Calculated properties

Formula & Space group & System & Method & Remark & Result & measured \\
\hline
GaDy$_4$SbS$_9$ & Aea2, No. 41 & on the r2SCAN structure & PBE0 & 4f levels left out & calculated least direct gap 3.86 eV & band gap = 2.58 eV (orthorhombic) \\
gray tin (Sn) & - & - & OFR2 & - & TO phonon at Γ 186 cm⁻¹; LO phonon at Γ 186 cm⁻¹ & zone-centre TO phonon = 200 cm⁻¹ (diamond, k = 0), zone-centre LO phonon = 6 THz (α (diamond type)) \\